Compound  System  Theory  Remark  Result
initially pristine α-Al₂O₃(0001) with HCl adsorbed at 7.3 nm⁻²  lateral cell area of 1.37 nm²  r²SCAN+rVV10  a rebuilt layer, which a real surface needn't reach  highest occupied state of the slab's upper half relative to the vacuum level -8.31 eV; E_CBM − E_vac for the slab's top half -2.61 eV
the gas-phase ion-pair formation e⁻ + IrCp(CO)(PH3) → IrCp(CO)⁻ + PH3⁺ + e⁻  -  r²SCAN-D4//ωB97X-D3(BJ)  not checked against measurements  thermodynamic threshold energy at 0 K 10.52 eV